Computed values

Within HSE06 hybrid DFT, a rhombohedral RbLi2InCl6(11-20) slab in R-3 (9.6-Å-thick slab) is found to have an ionization potential of 8.3 eV.

Within DFT-LDA, an orthorhombic MgHg2S3(010) slab in Imm2 (18.4-Å-thick slab) is found to have an ionization potential of 6.1 eV.